Computed values

[DFT-HSE06] Ti2AlC (R3m): calculated Eg = 0.00 eV [lab value: Ti2AlC (MAX phase, P63/mmc): band gap = 0 eV (a metal, no gap)]
[DFT-HSE06] Zr4AlC2Sb (P-6m2), neutral Zr on the Sb site, 32-atom cell, from the pure elements (remark: doubtful: it includes the strain energy of another functional's geometry): energy of formation = 2.11 eV
[SevenNet-l3i5 (machine-learned potential)] Zr6RuBi2 (P31m), neutral Zr on the Bi site, 27-atom cell, from the pure elements: energy of formation = 1.58 eV
[rev-vdW-DF2+U+SOC] TbNi2Ge2 (I4/mmm): near-Fermi-level density of states (DOS, window half-width ≈ 0.2 eV) = 0.663 states/eV per atom, max. atomic spin moment ms = 5.881 μB, magnitude of the largest atomic orbital magnetic moment = 1.150 μB
[rev-vdW-DF2] ZrTaIr6 (P4/mmm): near-Fermi-level density of states (DOS, window half-width ≈ 0.4 eV) = 0.564 states/eV per atom
[vdW-DF2] Rb2Co2NiS4 (Fmmm), neutral vacant Ni site, 36-atom cell: net spin magnetic moment per cell = 10 μB, max. atomic spin moment ms = 1.075 μB
[PBEsol+DMFT] β-Al2TiO5, Ni dopant on an Al site, 25% Ni: maximum long-time d-shell magnetic moment in the paramagnetic phase = 0.993 μB, largest instantaneous d-shell magnetic moment = 1.381 μB
[DFT-r2SCAN] CoNi3Si8 (Fmmm): lattice parameter a = 7.554 Å, unit-cell edge length b = 7.561 Å, unit cell dimension c = 10.70 Å